Computed values

* monoclinic LaTaO₄, La_{Ta} center: DD-RSH-CAM (remark: further charges may be stable) transition level (0/2-) above E_v 2.23 eV, transition level (0/2-) below E_c 3.95 eV
* BaBiBS₄ [No. 12], La_{Ba} center: HSE06 double donor level (2+/+) above E_v 0.55 eV, double donor level (2+/+) below E_c 2.23 eV